At the DFT-r2SCAN level, orthorhombic lithium thioindate (LiInS2) in No. 33 shows an occupation n_5s per In atom of 0.9, an occupied In 5s band center relative to the valence band maximum of -5.62 eV, an occupation n_5p per In atom of 1.5, an occupation n_3p per S atom of 4.9 and an occupied S 3p band center relative to the valence band maximum of -1.50 eV.